{"compound": "La6Zn2Al", "space_group": "Immm", "method": "r²SCAN", "mean atomic volume [A^3/atom]": 30.9}
{"compound": "tetragonal BaAg₂BiSb", "space_group": "P4/nmm", "method": "r2SCAN+rVV10", "mean atomic volume [A^3/atom]": 27.8}
{"compound": "orthorhombic GaCl₂F", "space_group": "Pnna", "method": "r2SCAN+rVV10", "mean atomic volume [A^3/atom]": 24.0}
{"compound": "orthorhombic Ba₃In₂Sb₄", "space_group": "Pnnm", "method": "r2SCAN+rVV10", "mean atomic volume [A^3/atom]": 37.7}